{"formula": "TiBiSe2", "sg": "P-6m2, No. 187", "xc": "BEEF-vdW", "remark": "doubtful: it includes the strain energy of another functional's geometry", "E_f [eV atom⁻¹]": -0.75}
{"formula": "Hf4TiSe10", "sg": "P-3m1", "case": "neutral Se vacancy (site 5 of 5), 45-atom cell, from the pure elements", "xc": "rVV10", "energy of formation [eV]": 3.45}
{"formula": "(110) MnP-type PdSn surface", "case": "t_film = 9.9 Å", "xc": "HSE06", "remark": "doubtful: it includes the strain energy of another functional's geometry", "surface energy [J/m2]": 1.16}
{"formula": "(100) PuOs2Si2 surface", "sg": "I4/mmm, No. 139", "case": "t_film = 8.2 Å", "xc": "PBEsol", "mean NN distance [Å]": 2.507, "z_max − z_min of the slab's atomic positions [Å]": 6.275, "shortest interatomic distance [Å]": 2.341}
{"formula": "Ti2PSe2", "sg": "R-3m", "xc": "r²SCAN+D3(BJ)", "volume per atom [Å3/atom]": 18.9}
{"formula": "(11-20) HgZn3S4 surface", "sg": "P3m1, No. 156", "case": "t_film = 7.7 Å", "xc": "PBEsol", "EA [eV]": 4.14}
{"formula": "β-RbCrCl3", "sg": "C2/m", "xc": "r2SCAN", "remark": "not the ground state", "total magnetic moment per atom [μB per atom]": 0.80}
{"formula": "HfPt3Se6Te2", "sg": "P3m1, No. 156", "case": "neutral v_Pt (site 3 of 3), 36 atoms per supercell, pure elements as reference", "xc": "HSE06+D3(BJ)", "remark": "doubtful: it includes the strain energy of another functional's geometry", "energy of formation [eV]": 3.51}